DFT results

NbTcO4 (I4_1md) by r2SCAN -> volume 11.3 Å³ per atom
GaTi2SiN5 (P2/c) by r2SCAN -> volume 10.3 Å³ per atom